Calculated properties

Task: estimate the HSE06 hybrid DFT result for the (11-20) facet of GaAlPSb (space group P3m1) (d_slab = 12.3 Å).
Answer: electron affinity 3.71 eV

Task: estimate the GGA-PBEsol result for a sheet of Sb4Se3S3 (remark: doubtful).
Answer: ionization energy 5.80 eV

Task: estimate the GGA-PBEsol result for neutral interstitial nitrogen (N_i) in HfZr3CN3 (space group R3m) (32-atom host supercell).
Answer: density of states within about 0.4 eV of the Fermi level 0.264 states/eV per atom

Q: What does PET-OMAD-S+D3(BJ) (machine-learned potential) give for SiGe3S4Se4 (space group P1)?
A: The energy of formation is -0.38 eV/atom.